## amorphous InGaZnO4, metal with a share of the trapped electrons at an O vacancy holding one H (charge -1; with two electrons trapped on metals)
r²SCAN ΔSCF results
remark: not checked against measurements; a learned potential made the glass; without the cell's charged background, about 0.2 eV higher per unit of positive charge; some sites may ionize in a larger cell; some sites aren't minima in HSE06; some sites include a lasting rearrangement of the glass; most sites are probably less stable than at charge +1
mean In 3d core-level binding-energy shift over the 11 sites bonded to 3 O (relative to the In mean in the defect-free film): -0.22 eV
mean In 3d core-level binding-energy shift over the 16 sites bonded to 4 O (relative to the In mean in the defect-free film): -0.51 eV
mean In 3d core-level binding-energy shift over the 5 sites bonded to 5 O (relative to the In mean in the defect-free film): -0.42 eV